Computed values

According to DFT-HSE06, an oxygen–fluorine defect pair (O_N–F_i) in α-gallium(III) nitride (charge +1, spin 1/2, about C1 symmetry, nucleus: Ga with 4 N at 1.94 to 1.95 Å, 1.95 Å from the atom with the most spin) (remark: this charge is never the stable one; the isotropic part lacks core polarization) has a gallium-69 contact hyperfine constant of -76.7 MHz and a ⁶⁹Ga anisotropic hyperfine parameter b (A∥ = a + 2b) of -1.89 MHz. According to PBEsol on HSE06 geometries, gallium on the silicon site (Ga_Si) in 4H-silicon carbide [P63mc] (4H polytype, charge 0, spin 1/2, on the hexagonal site of Si, about C1 symmetry, nucleus: Ga with 4 C at 1.98 to 2.06 Å, part of the defect, 2.06 Å from the atom with the most spin) (remark: the isotropic part lacks core polarization) has a gallium-69 contact hyperfine constant of -35.5 MHz and a ⁶⁹Ga anisotropic hyperfine parameter b (A∥ = a + 2b) of 13.9 MHz. At the DFT-HSE06 level, carbon on the oxygen site (C_O) in monoclinic gallium(III) oxide (charge +3, spin 1/2, on the O site with 3 Ga at a mean 1.91 Å, about C1 symmetry, nucleus: Ga with 4 O at 1.79 to 1.95 Å, 2.59 Å from the atom with the most spin) (remark: this charge is never the stable one; the isotropic part lacks core polarization) shows a gallium-69 contact hyperfine constant of 96.4 MHz and a ⁶⁹Ga anisotropic hyperfine parameter b (A∥ = a + 2b) of 5.96 MHz. At the PBEsol on HSE06 geometries level, a tin–oxygen defect pair (Sn_Ga–O_i) in monoclinic IGZO [P2/m] (Ga and Zn ordered in rows, charge 0, spin 1/2, about C1 symmetry, nucleus: Ga with 5 O at 1.84 to 2.06 Å, 1.84 Å from the atom with the most spin) (remark: this charge is never the stable one; the isotropic part lacks core polarization) shows a gallium-69 contact hyperfine constant of -44.5 MHz and a ⁶⁹Ga anisotropic hyperfine parameter b (A∥ = a + 2b) of 4.69 MHz. At the DD-PBE0 on HSE06 geometries level, a vacancy of As in zinc-blende GaAs [F-43m] (charge +2, spin 1/2, about C3v symmetry, nucleus: Ga with 3 As at 2.40 Å, 4.5 Å from the atom with the most spin) (remark: this charge is never the stable one; the isotropic part lacks core polarization) shows a gallium-69 contact hyperfine constant of 17.4 MHz and a ⁶⁹Ga anisotropic hyperfine parameter b (A∥ = a + 2b) of 15.4 MHz. According to DFT-HSE06, a gallium–phosphorus divacancy (V_Ga–V_P) in zinc-blende gallium(III) phosphide [F-43m] (charge -1, spin 1/2, about Cs symmetry, nucleus: Ga with 3 P at 2.31 to 2.32 Å, 4.21 Å from the atom with the most spin) (remark: this charge is never the stable one; the isotropic part lacks core polarization) has a gallium-69 contact hyperfine constant of 57.7 MHz and a ⁶⁹Ga anisotropic hyperfine parameter b (A∥ = a + 2b) of 25.5 MHz. At the DFT-HSE06 level, gallium on the silicon site (Ga_Si) in low quartz (silicon dioxide) (charge 0, spin 1/2, about C1 symmetry, nucleus: Ga with 4 O at 1.76 to 2.00 Å, part of the defect, 2.0 Å from the atom with the most spin) (remark: HSE06, which gave the structure, may spread the hole too far; the isotropic part lacks core polarization) shows a gallium-69 contact hyperfine constant of -37.9 MHz and a ⁶⁹Ga anisotropic hyperfine parameter b (A∥ = a + 2b) of -1.26 MHz.